First-principles data

Compound; System; Functional; Remark; Transition level ε(1+/1-) measured down from the CBM [eV]
F on O's site in amorphous InGaZnO4 (cooled at 3 K/ps); at an O site originally bonded to Zn at 1.98 Å, In at 2.15 Å, In at 2.17 Å, In at 2.19 Å; HSE06 (relaxed in HSE06); "a learned potential made the glass; not checked against measurements; one site in one model"; -1.20